Calculated properties

With r2SCAN + T-matrix and Boltzmann transport, we obtain for rhenium at the gallium position in GaN (q = +2, S = 2/2, without phonon–carrier scattering, n_def = 1×10²⁰ cm⁻³) (remark: this method missed its lab check on dopants that give free carriers; the defect's scattering is probably a little low; leaves out scattering by the defect's spin or reorientation) a 300 K lattice thermal conductivity k_⊥c of 91.3 W/mK and a c-axis lattice thermal conductivity κ_L at 300 K of 86.6 W/mK.
Calculations on Ni(iPr-amd)2* → Ni(CH3CH(CH3)NC(CH3)NC(CH3)CH3)(iPr-amd)* + H* on the mixed Al/Ni-terminated NiAl(110) surface bearing 7.3 CH3 per nm² (1.64 nm² cell, iPr-amd: N,N'-diisopropylacetamidinate) with rev-vdW-DF2 yield a d_TS(C-H), breaking bond of 2.08 Å, a ν‡ (magnitude of the imaginary frequency, fixed slab) of 214 cm⁻¹, a Q_ads^TS (Bader, net) of -0.17 e and a ZPVE correction to the forward barrier height of -0.18 eV.
Calculations on the boron self-interstitial in BN [F-43m, No. 216] (net magnetization 0 μB (q = +1), 1 μB (q = 0), metastable geometry for q = +1) with r2SCAN + one-dimensional multiphonon theory with HSE06 coupling (remark: the carrier changes its orbital on the way; one vibration describes it poorly; from an extrapolated curve; such values missed their lab check badly, and real capture can be far faster) yield a direct non-radiative multiphonon capture cross-section for holes at 300 K, defect initially in charge state 0 of 4.2e-18 cm².
Calculations on a shorted metal-ferroelectric-metal structure of Pca2_1 Hf0.5Zr0.5O2(111) with Ru(0001) as top and bottom electrodes (6 cation planes thick, ordered alloy, hcp Ru strained to fit the film, abrupt single-domain model, polarization counted from cubic fluorite, with Al in place of the metal of the electrode's first plane at its top interface, at the top electrode) with PBEsol with a finer k-mesh on r2SCAN+rVV10 geometries (remark: the same calculation in r2SCAN+rVV10 missed its lab check; includes any change in the interface's bonding) yield an n-type SBH difference between polarization states (away from minus toward the electrode) of -0.22 eV.
With DFT (PBEsol), we obtain for IrAl (CsCl prototype), Σ3 (112)[1-10] symmetric tilt GB, O interstitial (areal solute density 1/0.88 nm⁻²) (remark: not checked against measurements) a segregation energy at the most stable site, relative to an interstitial site in bulk IrAl (negative = favourable) of -1.64 eV.
Calculations on B on Si's site next to a vacancy of N in Si2N2O [Cmc21] (in its lowest form at each charge) with DFT (r2SCAN) (remark: the pair may not be bound; not checked against measurements) yield a relaxation volume of the defect with charge -2, electron chemical potential at the VBM of 5.0 Å3, a trace of the relaxation volume tensor for q = -2, E_F at the CBM of -16.3 Å3, a biaxial strain coefficient of the formation energy ((001) plane, tensile strain positive) in charge state -2, Fermi energy at the valence-band maximum of -35 meV/% and a dE^f/dε under [100] uniaxial tension, charge state -2, E_F = E_V of -60 meV/%.
With r2SCAN on r2SCAN+rVV10 geometries, we obtain for a C atom (bonded to 3 H and Al, and to Al of the surface; one of 2 alike) of intact adsorbed AlMe3 on AlN(0001) slab with three F adatoms per four first-layer Al atoms (adsorption density 1.00 nm⁻²) (remark: the slab has an unscreened polarization field; a bond of the surface opens) an initial-state Bader charge of C (no core hole) of -1.17 e, a Bader atomic charge q(C) in the core-hole final state, hole charge counted of -1.60 e and an adsorbate Bader electron gain in the core-hole state (overstates charge transfer) of 0.18.
With r2SCAN+rVV10, we obtain for (2,4-dimethylpentadienyl)(ethylcyclopentadienyl)ruthenium adsorbed on bare W(110) (coverage 0.88 per nm², intact) (remark: partly dissociated, with a bond stretched by over 18%) a largest Δr(Ru–C) upon adsorption of 2.359 Å, a largest change in carbon-carbon bond length on adsorption of 0.087 Å and a largest Δr(C–H) upon adsorption of 0.062 Å.
Calculations on GaSb [F-43m] (in compression along [110], other stresses relaxed) with DFT (r2SCAN) yield a strain energy at 0.8% compressive strain of 0.5 meV/atom, a strain energy at 2% compressive strain of 3.3 meV/atom, a strain energy at 4% compressive strain of 14.0 meV/atom, a strain energy at 6% compressive strain of 32.7 meV/atom, a strain energy at 8% compressive strain of 60.4 meV/atom and a strain energy at 10% compressive strain of 97.9 meV/atom.
With r2SCAN ΔSCF, we obtain for platinum in an interstitial position in GaAs (charge 0, atom: Ga with 4 As at 2.41 to 2.64 Å and 1 Pt at 2.46 Å, 2.5 Å from the defect) (remark: such values missed their lab check, which had only other elements; one k-point can split like atoms by about 0.3 eV) a Ga 2p core-electron binding energy shift (ΔCEBE) relative to the pristine lattice of -0.14 eV, a Ga 2p BE shift due to initial-state effects, relative to the perfect lattice of -0.08 eV and a screening contribution to the Ga 2p binding-energy shift with respect to the pristine crystal of -0.06 eV.
Calculations on vacancy-assisted gold migration in TaN [P-62m, No. 189] (occupying the Ta lattice site, associated with a missing Ta atom) with RPBE on r2SCAN geometries (remark: the same calculation in r2SCAN missed its lab check; may not be converged with the cell's size) yield an activation energy of diffusion at a fixed vacancy concentration of 3.66 eV.
Calculations on the etch step (*O)SiF3 + HF(g) + HF(g) → *OH + HF(g) + SiF4(g) (HF breaking the last Si-O back bond, with a second HF as the proton's relay; once the site has reacted with 2 HF) on α-cristobalite SiO2(101) with 4.9 single silanols per nm² (1.63 nm² cell) with HSE06-D3(BJ)//r2SCAN+rVV10 (remark: r2SCAN+rVV10 missed its lab check on barriers; a higher saddle may lie on the way; the saddle covers only a later part of the step; the saddle covers only part of the step) yield a reverse barrier from the adsorbed products of 1.10 eV.
Calculations on gaseous MoMeCl2 (name: dichloro(methyl)molybdenum) with G0W0@ωB97X-D3(BJ)//ωB97X-D3(BJ) (remark: not checked against measurements) yield a BE of occupied level 1 (levels counted from the highest, degeneracies grouped) of 8.7 eV, a BE of occupied level 2 (levels counted from the highest, degeneracies grouped) of 9.2 eV, a BE of occupied level 3 (levels counted from the highest, degeneracies grouped) of 9.2 eV, a BE of occupied level 4 (levels counted from the highest, degeneracies grouped) of 11.0 eV, a BE of occupied level 5 (levels counted from the highest, degeneracies grouped) of 11.2 eV and a BE of occupied level 6 (levels counted from the highest, degeneracies grouped) of 11.9 eV.
With r2SCAN+rVV10, we obtain for one H2 molecule in amorphous La2Si2O7 (at one cell's lowest site, centred 2.95 Å from the nearest atom of the undisturbed glass, closest contact H to O 2.68 Å) (remark: not checked against measurements; a learned potential made the glass) a solution energy (relative to the free gas, negative if bound) of -0.24 eV and a ZPE term in the dissolution energy of 0.09 eV.
With rev-vdW-DF2 with spin-orbit coupling, we obtain for a parallel bilayer of CdI2-type ZnBr2 on ZrSe2, strained to a common lattice, AbC AbC stacked (stacking notation starts at the bottom, capitals mark anions, common in-plane lattice imposed on the layers) (remark: not checked against measurements) an absolute Γ-point VBM position (referenced to the vacuum above) of -5.459 eV, a fraction of the VBM probability density in layer 1 from the bottom of 100 %, a fraction of the VBM probability density in layer 2 from the bottom of 0.00 %, a conduction band edge at M with respect to the vacuum level above the slab of -5.241 eV, a projected weight of the lowest-energy conduction band state on layer 1 from the bottom of 99 % and a projected weight of the lowest-energy conduction band state on layer 2 from the bottom of 1 %.
Calculations on the reaction CH3C(CH)NCHCH* → CH3CCH* + CHCHN* on Ni/Si-terminated NiSi(010) (axes b < a < c) with rev-vdW-DF2 (remark: this method missed its lab check) yield an activation energy from the adsorbed reactant of 1.17 eV.
With ωB97M-V/SMD//B3LYP-D4, we obtain for the first reaction intermediate in the H3O⁺-assisted hydrolytic scission of the Si–O linkage of Si(OH)2F–OSi(OH)3 (modelling SiO2) in water (4 further explicit waters, etchant at 1 mol/L, associative path; at this point: adduct) (remark: a structure keeps a stray imaginary mode) a Wiberg index of the scissile Si–O bond to the leaving group of 0.66, a charge of the central Si in Knizia's intrinsic atomic orbital scheme of 1.95 e and a leaving O atom charge (IAO) of -1.02 e.
With PBEsol on r2SCAN geometries, we obtain for an added La atom in a-SiCN:H (H content 21 at.%) (q = +1, mean over supercells) (remark: not checked against measurements; the glass is a bond-switching model; the guest binds to a flaw of the glass in some cells; a lower path may be missing; the glass settles at the lowest site, which raises the barrier) a barrier for 10 Å migration out of its deepest site of 3.94 eV.
Calculations on a Ga atom (neighbours O at 1.89, 1.94, 1.99 and 2.00 Å; H at 1.66 Å; nearest metal Zn at 3.14 Å; 1.66 Å from the defect) at an O vacancy with one H 2.2 Å away (charge -1; as H on metal; the missing O was bonded to 2 Ga and 1 Zn; the metals nearest to the vacant site are Ga at 1.6 Å, Zn at 1.7 Å, Ga at 2.7 Å, Zn at 3.1 Å and Zn at 3.2 Å) in a-In–Ga–Zn–O with cation ratio In:Ga:Zn = 1:1:2 with DFT (r2SCAN) (remark: not checked against measurements; a learned potential made the glass; metals trap two of the electrons, and in HSE06 such forms are almost never as stable as charge +1; includes a lasting rearrangement of the glass; without the cell's charged background, about 0.2 eV higher per unit of positive charge; with the core hole its sign may differ) yield a Ga 1s BE shift (initial state only) vs. mean Ga BE of the defect-free film of 0.04 eV and a Ga 1s binding energy shift in the initial-state approximation, relative to the same atom without the defect of -0.33 eV.
With RPBE//rev-vdW-DF2, we obtain for MoBr3* → MoBr2* + Br* on the Mo/Si-terminated (110) surface of tetragonal MoSi2 (remark: no saddle, and the path may rise further) a forward barrier on the proposed reaction coordinate, measured from the adsorbed reactant of 0.04 eV.
With HSE06-D3(BJ)//r2SCAN+rVV10, we obtain for the etch step Br2(g) → Br (on a further Ge) + Br (on a further Ge), with the surface's Ge-Ge and Ge-Ge parted, and Ge-F formed, and Ge-F parted (the first reaction of Br2 near the Ge-Ge back bond of (*Ge)GeF3; once the site has reacted with 2 F2) on Ge(111) covered by 1 ML F (one per top Ge atom) (in-plane supercell area: 1.25 nm2) (remark: r2SCAN+rVV10 missed its lab check on barriers; an adsorbed atom starts beneath the surface; another bond may react more easily) an intrinsic activation energy (relative to the adsorbed reactant) of 1.29 eV, a relative energy of the transition state, with the separated reactants as zero of 1.01 eV, a reverse barrier of 1.36 eV and a highest overall barrier between any state and a later state on the energy profile of 1.29 eV.
Calculations on an In atom (with a share of the trapped electrons; neighbours O at 2.10, 2.13, 2.17 and 2.24 Å; nearest metal In at 2.99 Å; 2.02 Å from the defect) at an O vacancy (charge 0; the missing O was bonded to 3 In; nearest metals In at 1.7 Å, In at 2.0 Å, In at 2.2 Å, In at 3.2 Å and In at 3.3 Å) in a-InGaO (In:Ga = 2:1) with LAK ΔSCF on r2SCAN geometries (remark: not checked against measurements; a learned potential made the glass) yield an In 3d core-level shift (CLS) from the mean In binding energy in the pristine film of 0.00 eV.
Calculations on a Zn atom (neighbours O at 1.87, 1.91, 2.03 and 2.05 Å; nearest metal Zn at 2.72 Å; 6.49 Å from the defect) at an O vacancy holding one H (charge 0; as H on metal; the missing O was bonded to 2 Ga and 1 Zn; nearest metals Ga at 1.8 Å, Ga at 1.9 Å, Zn at 3.3 Å, Ga at 3.3 Å and Ga at 3.3 Å) in a-GaZnO (Ga:Zn = 2:1) with LAK on r2SCAN geometries (remark: a learned potential made the glass; the structure isn't a minimum in HSE06; it may ionize in a larger cell; this form is never the stable one in HSE06) yield a s contribution to the local spin moment in the PAW sphere of 0.003 electrons, a p-orbital spin population in the atom's PAW sphere of 0.002 electrons and a n_d↑ − n_d↓ in the atom's PAW sphere of 0.001 electrons.
Calculations on an O atom (bonded to 3 Ga; 2.44 Å from the defect) at an O vacancy with one H 2.2 Å away (charge -1; as H on metal; the missing O was bonded to 3 Ga; the metals nearest to the vacant site are Ga at 1.5 Å, Ga at 1.6 Å, Ga at 2.2 Å, In at 3.2 Å and Ga at 3.4 Å) in a-InGaO (In:Ga = 1:5) with DFT (r2SCAN) (remark: such values missed their lab check; a learned potential made the glass; metals trap two of the electrons, and in HSE06 such forms are almost never as stable as charge +1) yield an oxygen-17 quadrupolar coupling C_Q of 6.79 MHz and a quadrupole asymmetry parameter η of 0.69.
Calculations on interstitial Ar in WO3 [P21/c] with DFT (r2SCAN) (remark: this charge state isn't settled) yield an Ar–O nearest-neighbour bond length for charge +1 of 2.36 Å.
With LAK, we obtain for N on O's site in a stack of amorphous HfO2 between Ru(0001) electrodes (in a-HfO2, 4.9 Å from the outermost atomic plane of the electrode at interface 1, coordinated by 3 Hf, 10.5×10¹³ cm⁻²) (remark: one site in one model) a charge state of the defect when the electrode sets the Fermi level of -1 e, a defect-to-electrode electron transfer (Bader charge analysis) of -0.41 and a QTAIM atomic charge of N of -1.74 e.
With RPBE//rev-vdW-DF2, we obtain for Co(CO)3(NO)* → Co(CO)3* + NO* on the (100) face of CoSi, Co/Si-terminated, with 3.4 CO nm⁻² preadsorbed (periodic surface cell of 1.17 square nanometres) (remark: the barrier may be too high, as the path starts above the reactants' lowest state) an E_TS relative to the gas-phase reactant of 0.29 eV.
With r2SCAN+rVV10, we obtain for the reaction Si-O + H2 → Si-H + H-O of one molecule with one Si-O bond in Si30B8O72 glass (a borosilicate with cation ratio B:Si = 4:15) (at one 1.62 Å bond picked for a low transition state, with the attacked Si bonded to 4 O, and the leaving O to 1 B and 1 Si at an angle of 136° to the bond, before the molecule comes) (remark: the glass is a bond-switching model) a net Bader charge of the silicon atom under attack of 3.26 e and a q_Bader(leaving O) of -1.63 e.
With RPBE on rescaled PBEsol geometries, we obtain for the cobalt impurity atom on the (111) facet of Pt [Fm-3m, No. 225] (substitutional Co in the Pt edge row of a close-packed step (type B, triangular microfacet), Co–Co spacing 8.3 Å along the step, unreconstructed vicinal (332) with 12.8 Å terraces) a μ(Co) of 2.2 Bohr magnetons.
Calculations on the reaction Ir(C2H4)2(Cp)* → Ir(C2H4)2* + (Cp)* on Ir(111) precovered with 5.0 O per nm² (periodic surface cell of 1.61 square nanometres) with harmonic transition-state theory on r2SCAN+rVV10//rev-vdW-DF2 (remark: the same calculation in rev-vdW-DF2 missed its lab check on clean surfaces' barriers; the saddle is mainly another motion than the bond's breaking; may be too fast, as any rise to the separated fragments isn't counted) yield a 200 °C forward rate constant, log10(k/s⁻¹) of 2.2, a 300 °C forward rate constant, log10(k/s⁻¹) of 3.8 and a 400 °C forward rate constant, log10(k/s⁻¹) of 5.0.
Calculations on N trapped at a vacancy of Al in Ta2AlC [P63/mmc] (N next to 3 Al and 2 Ta, including the vacancy's formation, N taken from N2 gas, removed Al referred to the pure element) with r2SCAN+rVV10 on rescaled r2SCAN geometries (remark: not checked against measurements; a site further from the vacancy may bind it more) yield an energy of solution ΔE_sol (ZPE not included) of 1.40 eV and an energy of dissolution (r2SCAN ZPVE included) of 1.43 eV.
Calculations on a surface Hf atom (bonded to 5 O, and to O of the adsorbate; 0.8 Å below the adsorbate-free surface's top heavy atom) beside intact adsorbed H2O on bare monoclinic HfO2(001) (coverage 0.95 per nm²) with r2SCAN ΔSCF on r2SCAN+rVV10 geometries (remark: its lab check passed, but had no case like this; the surface is metastable, as it has a lower form; its calibration, in a metal, may not carry over; at best metastable, as a reacted form is lower; less sure for a transition metal in a compound) yield an E_B(Hf 4f7/2) (adsorbate-free surface E_vac = 0, calibrated to one experimental line) of 22.26 eV.